At the r2SCAN+rVV10 level, SiMe2(NMe2)2 adsorbed on bare β-Si3N4(0001) (coverage 0.67 per nm², intact) (remark: the surface is metastable, as it has a lower form; at best metastable, as a reacted form is lower in r2SCAN+rVV10) shows a net Bader charge on the adsorbate of 0.00 e and a vacuum level shift on adsorption of -1.43 eV.